We ran r²SCAN on cubic Hf3N4 (I-43d) (remark: without LO-TO splitting) and found that its top zone-centre optical mode is 703 cm-1. When MgHg3SSe2Te (Cm) (-2.4% biaxial strain in the (100) plane) is calculated with r²SCAN (remark: without LO-TO splitting), the top zone-centre optical mode is 351 cm-1. When In2AlGaSe4 (P1) (+1.6% biaxial strain in the (001) plane) is calculated with r²SCAN (remark: without LO-TO splitting), the top zone-centre optical mode is 376 cm-1. When MoHfTaC3 (Imm2) is calculated with GGA-PBEsol (remark: without LO-TO splitting), the top zone-centre optical mode is 666 cm-1. We ran r²SCAN on Li2CdSnSe2Te2 (C2, no. 5) (remark: without LO-TO splitting) and found that its top zone-centre optical mode is 347 cm-1. When AuAg2Zn (P4/mmm) (on the lattice of AuCu2Zn) is calculated with r²SCAN (remark: without LO-TO splitting), the top zone-centre optical mode is 264 cm-1. When CsNdO2 (R-3m, no. 166) (pressurized to 2 GPa) is calculated with GGA-PBEsol (remark: doubtful: the run may have ended in a false, metastable or unconverged electronic or spin state; without LO-TO splitting), the top zone-centre optical mode is 422 cm-1. When Nb3W2 (R-3m, no. 166) is calculated with r²SCAN (remark: without LO-TO splitting), the top zone-centre optical mode is 242 cm-1. When Be2Mg3Se5 (R3m) is calculated with r²SCAN (remark: without LO-TO splitting), the top zone-centre optical mode is 547 cm-1. We ran GGA-PBEsol on Mg7Se3Te4 (R3m, no. 160) (remark: without LO-TO splitting) and found that its top zone-centre optical mode is 316 cm-1. When Ba2SrMn2O8 (R-3m, no. 166) is calculated with r²SCAN (remark: without LO-TO splitting), the top zone-centre optical mode is 874 cm-1. We ran BEEF-vdW on ordered Mg0.5Hg0.5GeAs2 (I-4, no. 82) (remark: without LO-TO splitting) and found that its top zone-centre optical mode is 274 cm-1. When Ca3AlGa2Si2NbO14 (C2, no. 5) (under uniaxial strain of +1% in the [100] direction) is calculated with r²SCAN (remark: without LO-TO splitting), the top zone-centre optical mode is 998 cm-1. When BeCd5S4Se2 (Cm, no. 8) is calculated with GGA-PBEsol (remark: without LO-TO splitting), the top zone-centre optical mode is 477 cm-1. We ran HSE on SrAuAs (P63/mmc, no. 194) (remark: without LO-TO splitting) and found that its top zone-centre optical mode is 152 cm-1. When LiCo2GaSe4 (I-42m, no. 121) is calculated with GGA-PBEsol (remark: without LO-TO splitting), the top zone-centre optical mode is 384 cm-1. When HfSnO4 (I-4m2, no. 119) ((110) plane strained biaxially by +0.8%) is calculated with r²SCAN (remark: without LO-TO splitting), the top zone-centre optical mode is 729 cm-1. We ran r²SCAN on SrLaPSe (R3m, no. 160) ((0001) plane strained biaxially by +0.8%) (remark: without LO-TO splitting) and found that its top zone-centre optical mode is 240 cm-1. We ran PET-OMAD-S (machine-learned potential) on MgScRh4 (F-43m, no. 216) (remark: without LO-TO splitting) and found that its top zone-centre optical mode is 326 cm-1. We ran HSE on Cu5Ge (R32, no. 155) ((0001) plane strained biaxially by +0.8%) (remark: without LO-TO splitting) and found that its top zone-centre optical mode is 226 cm-1. When Ti2Rh (I4/mmm) (-3.6% biaxial strain in the (001) plane, other dimensions held) is calculated with PET-OMAD-S (machine-learned potential) (remark: without LO-TO splitting), the top zone-centre optical mode is 369 cm-1. We ran CHGNet 0.3.0 (machine-learned potential) on zirconium monotelluride (ZrTe) (P-6m2, no. 187) (uniaxially strained by +1.5% along [11-20], zero transverse strain) (remark: doubtful: it relaxed to a cell whose proportions differ from the given one's by over 8%; without LO-TO splitting) and found that its top zone-centre optical mode is 152 cm-1. We ran HISS on Pd2AgZn (Fm-3m, no. 225) (remark: without LO-TO splitting) and found that its top zone-centre optical mode is 195 cm-1. We ran rVV10 on Mg2In2S2Se3 (P-3m1, no. 164) (remark: without LO-TO splitting) and found that its top zone-centre optical mode is 362 cm-1. When ZrRh2Li (P4/mmm, no. 123) is calculated with HSE12s (remark: without LO-TO splitting), the top zone-centre optical mode is 453 cm-1. We ran HSE on dihafnium silicide (Hf2Si) (I4/mcm, no. 140) (under uniaxial strain of -1% in the [110] direction) (remark: without LO-TO splitting) and found that its top zone-centre optical mode is 355 cm-1. We ran PET-OMat-S (machine-learned potential) on Cu3WAs2 (P-4m2, no. 115) (cell parameters taken from CrCu3As2) (remark: without LO-TO splitting) and found that its top zone-centre optical mode is 274 cm-1. We ran r²SCAN on magnesium acetylide (MgC2) (P42/mnm, no. 136) ((001) plane strained biaxially by +0.5%) (remark: without LO-TO splitting) and found that its top zone-centre optical mode is 1969 cm-1. When Ga2SbBi (I-42d, no. 122) is calculated with SevenNet-l3i5 (machine-learned potential) (remark: without LO-TO splitting), the top zone-centre optical mode is 171 cm-1. When orthorhombic digallium triselenide is calculated with r²SCAN (remark: without LO-TO splitting), the top zone-centre optical mode is 281 cm-1. When HgCN2 (P21/c) (-1.5% biaxial strain in the (010) plane) is calculated with rVV10 (remark: without LO-TO splitting), the top zone-centre optical mode is 2021 cm-1. When Hf2MoAg (P4/mmm, no. 123) is calculated with MACE-MPA-0 (machine-learned potential) (remark: without LO-TO splitting), the top zone-centre optical mode is 168 cm-1.